3C-SiC [F-43m], H on C's site, neutral, 1 unpaired electron, H relaxed off the site / PBEsol (partly with r²SCAN force constants) + T-matrix (remark: not checked against measurements; leaves out scattering by the defect's spin or reorientation; from a small supercell, whose images affect the defect strongly) / resonant phonon-scattering frequency: 4.7 THz